At the DFT-HSE06 level, PbCl3 in Fm-3m shows a computed energy band gap of 1.04 eV.
According to PBEsol+D3, Cs2Ga2As2O in C2/m has a CBM effective mass of 0.27 m₀.
At the PET-MAD-S 1.6 (machine-learned potential) level, TaCuGaAl in Pmmm (remark: without LO-TO splitting) shows a highest phonon wavenumber at q = 0 (without LO–TO splitting) of 347 cm⁻¹.
At the DFT-PBEsol level, PdAu3 in #139 shows a mean atomic volume of 16.3 Å³/atom.